DFT results

With ωB97X-D3(BJ), we obtain for gaseous iPrOH⁺ (doublet, cation of: isopropanol) a zero-point energy of 2.886 eV.
Calculations on gaseous AuMe(C2H4) (name: (ethylene)(methyl)gold) with ωB97X-D3(BJ) yield a zero-point energy of 2.451 eV.
Calculations on gaseous Sn(hmds)2⁺ (doublet, cation of: bis(bis(trimethylsilyl)amido)tin) with ωB97X-D3(BJ) yield a zero-point energy of 12.543 eV.
With ωB97X-D3(BJ), we obtain for gaseous SiH(NiPr2)⁻ (doublet, anion of: (diisopropylamido)hydridosilicon) (remark: more diffuse functions might bind the anion more) a zero-point energy of 5.493 eV.
With ωB97X-D3(BJ), we obtain for gaseous Co(CO) (name: carbonylcobalt) a zero-point energy of 0.205 eV.
With ωB97X-D3(BJ), we obtain for gaseous In(O)Me⁻ (doublet, anion of: methyloxoindium) a zero-point energy of 0.973 eV, a lowest harmonic wavenumber of 69 cm-1 and a highest harmonic wavenumber of 3121 cm-1.
With ωB97X-D3(BJ), we obtain for gaseous MoMe3 (name: trimethylmolybdenum) a zero-point energy of 2.823 eV.
With ωB97X-D3(BJ), we obtain for gaseous IF7⁺ (doublet, in loosely held pieces, cation of: iodine heptafluoride) a zero-point energy of 0.466 eV, a lowest harmonic wavenumber of 44 cm-1 and a highest harmonic wavenumber of 814 cm-1.
With ωB97X-D3(BJ), we obtain for gaseous Ru(chd)(CO)⁻ (doublet, anion of: carbonyl(1,3-cyclohexadiene)ruthenium) a zero-point energy of 3.568 eV.
Calculations on gaseous SiF2(NH3) (name: amminedifluorosilicon) with ωB97X-D3(BJ) yield a zero-point energy of 1.195 eV, a lowest harmonic wavenumber of 54 cm-1 and a highest harmonic wavenumber of 3618 cm-1.
Calculations on gaseous C3H6 (name: propene) with ωB97X-D3(BJ) yield a zero-point energy of 2.184 eV.
With ωB97X-D3(BJ), we obtain for gaseous AlCl2(OSiMe3)⁺ (doublet, cation of: dichloro(trimethylsiloxo)aluminium) a zero-point energy of 3.187 eV.
With ωB97X-D3(BJ), we obtain for gaseous AlHCl2⁺ (doublet, cation of: dichlorohydridoaluminium) a zero-point energy of 0.164 eV.
With ωB97X-D3(BJ), we obtain for gaseous SiMe2Ph⁻ (singlet, anion of: dimethyl(phenyl)silicon) a zero-point energy of 4.449 eV.
With ωB97X-D3(BJ), we obtain for gaseous Te(OMe)⁻ (singlet, anion of: methoxotellurium) a zero-point energy of 1.108 eV, a lowest harmonic wavenumber of 199 cm-1 and a highest harmonic wavenumber of 3003 cm-1.
With ωB97X-D3(BJ), we obtain for gaseous MoHCl (name: chlorohydridomolybdenum) a zero-point energy of 0.167 eV.